Calculated properties

Formula	System	Theory	Remark	Result
bare RuAl(110) surface	ordered monolayer of the thiol C11H25NS (R-SH → RS* + ½ H2, R = 11-aminoundecyl), molecules packed at 5.32 per nm², 2 to a cell	r2SCAN+rVV10 on rev-vdW-DF2 geometries	not checked against measurements; r2SCAN+rVV10's magnetism here may be an artefact	reaction energy per molecule (from the uncoated surface and the gas, negative if favourable) -3.07 eV; work function of the uncoated surface 4.81 eV
bare GaN(10-10) surface	ordered monolayer of the carboxylic acid C12H24O2 (R-COOH → RCOO* + H*, R = undecyl, H* on a surface anion), molecules packed at 2.43 per nm², 2 to a cell	r2SCAN+rVV10 on rev-vdW-DF2 geometries	not checked against measurements	reaction energy per molecule (from the uncoated surface and the gas, negative if favourable) -4.48 eV
bare (1-102) surface of α-Al2O3	ordered monolayer of the amine C8H19N (R-NH2 → RNH2*, R = octyl), molecules packed at 2.74 per nm², 2 to a cell	r2SCAN+rVV10 on rev-vdW-DF2 geometries	not checked against measurements	reaction energy per molecule (from the uncoated surface and the gas, negative if favourable) -2.40 eV
bare TiN(100) surface	ordered monolayer of the sulfonic acid C6H6O3S (R-SO3H → RSO3* + ½ H2, R = phenyl), molecules packed at 3.2 per nm², 2 to a cell	optB88-vdW on rev-vdW-DF2 geometries	not checked against measurements	reaction energy per molecule (from the uncoated surface and the gas, negative if favourable) -3.33 eV
bare anatase TiO2(101) slab	ordered monolayer of the phosphonic acid C11H26NO3P (R-PO(OH)2 → RPO3H* + H*, R = 11-aminoundecyl, H* on a surface anion), molecules packed at 5.17 per nm², 2 to a cell	BEEF-vdW on rev-vdW-DF2 geometries	not checked against measurements; protons moved, so the layer isn't quite the equation's product	reaction energy per molecule (from the uncoated surface and the gas, negative if favourable) -1.99 eV
clean copper (100) surface	ordered monolayer of the sulfonic acid C4H10O3S (R-SO3H → RSO3* + ½ H2, R = butyl), molecules packed at 3.94 per nm², 1 to a cell	optB88-vdW on rev-vdW-DF2 geometries	not checked against measurements	reaction energy per molecule (from the uncoated surface and the gas, negative if favourable) -1.86 eV
pristine (110) surface of rutile SnO2	ordered monolayer of the carboxylic acid C3H6O2 (R-COOH → RCOO* + H*, R = ethyl, H* on a surface anion), molecules packed at 2.33 per nm², 1 to a cell	rev-vdW-DF2	not checked against measurements; sensitive to the slab's thickness	reaction energy per molecule (from the uncoated surface and the gas, negative if favourable) -2.61 eV; reaction energy per area (from the uncoated surface and the gas, negative if favourable) -6.1 eV/nm²
bare Rh(111)	ordered monolayer of the phosphonic acid C18H39O3P (R-PO(OH)2 → RPO3* + H2, R = octadecyl), 4.6 molecules per nm², 2 per cell	BEEF-vdW on rev-vdW-DF2 geometries	not checked against measurements	reaction energy per molecule (from the uncoated surface and the gas, negative if favourable) -1.16 eV; work function of the uncoated surface 5.36 eV